compound & space group & functional & result \\
\hline
triclinic CsNb₄O₁₀ & P-1, No. 2 & r²SCAN & volumetric mass density 4.11 g/cm^3; energy relative to competing phases 26 meV atom⁻¹; cohesion energy 6.48 eV/atom; DOS(E_F) 0.15 per eV per atom \\
tetragonal AgPH₂ & I422, No. 97 & r²SCAN & average volume per atom 16.7 Å³/atom \\